First-principles data

Task: estimate the r2SCAN with HSE06 band edges result for a Ca interstitial (Ca_i) in orthorhombic Ca2SnO4 (space group Imma) (growth conditions most conducive to defect formation) (remark: further charges may be stable).
Answer: E_form at the VBM (q = +2) -4.66 eV

Q: What does HSE06 with spin–orbit coupling give for holes in orthorhombic TlF3 (space group Pnma) (remark: The holes are so heavy that they may hop rather than move in bands, which the calculation assumes)?
A: The Seebeck coefficient at 600 K and a carrier concentration of 1e+18 cm⁻³ is 910 μV/K, the Seebeck coefficient at 600 K and a carrier concentration of 1e+19 cm⁻³ is 711 μV/K, the Seebeck coefficient at 600 K and a carrier concentration of 1e+20 cm⁻³ is 513 μV/K and the Seebeck coefficient at 600 K and a carrier concentration of 1e+21 cm⁻³ is 314 μV/K.

Q: What does r2SCAN+rVV10 with HSE06 band edges give for TlBiS2(0001) covered by t-HfO2(101) (remark: this method missed its lab check)?
A: The barrier height for electrons going from TlBiS2 to HfO2 is 2.30 eV.

Q: What does r²SCAN give for the 193Ir Mössbauer spectrum of orthorhombic IrPd5Zn6 (space group Cmmm)?
A: The QS(Ir) is -0.53 mm/s, the electric field gradient V_zz at Ir is -3.41 ×10²¹ V/m² and the η_Q(Ir) is 0.29.